First-principles data

- tetragonal ZnSn3O4 (space group I4mm), two-dimensional structure, 3 layers: LDA (remark: doubtful) electron affinity 3.7 eV
- trigonal Cd3Zn3Se2Te4 (space group P3m1), neutral Te self-interstitial, 36-atom cell: GGA-PBEsol largest shift of a host atom 0.811 Å
- LuScSbBi, (11-20)-cut slab, about 9 Å thick, with As for the outermost Bi: GGA-PBE mean distance to the nearest neighbour 2.818 Å, height between the outermost atoms 6.849 Å, distance from a replaced site to the nearest atom of the rest of the film 2.706 Å
- Al3As2Sb (space group Imm2), (010) surface, 18.8 Å film: PET-OMAD-S (machine-learned potential) surface energy 0.8 J/m²